1. Cu4PtO5 in P2/m: r2SCAN meta-GGA shear modulus 33.5 GPa, tensile modulus 94.4 GPa, Poisson's ratio σ 0.41, volumetric mass density 7.85 g/cm3, B 166 GPa, elastic anisotropy index Aᵁ 7.9
2. CaScF5 in Immm: r2SCAN meta-GGA E_above_hull 56 meV per atom, atomisation energy per atom 5.70 eV per atom, volumetric mass density 2.68 g/cm3
3. Ca2FeAsO6 in P4mm: r²SCAN+U density-of-states mass of conduction electrons 11 m₀, CB effective density of states at 300 K 9e+20 per cm³, energy offset of the next same-spin conduction band 0.01 eV, hole effective mass mp* 1.5 m₀, hole DOS mass mdh 3.8 m₀, effective density of states in the valence band at 300 K 1.8e+20 per cm³
4. CoRhPd2As2 in P-4m2: r2SCAN meta-GGA number of electrons in occupied 3d states per Co atom 8.0, occupied Co 3d band center relative to the Fermi level -1.66 eV, number of electrons in occupied 4d states per Rh atom 8.2, occupied Rh 4d band center relative to the Fermi level -3.52 eV, number of electrons in occupied 4d states per Pd atom 9.2, occupied Pd 4d band center relative to the Fermi level -3.08 eV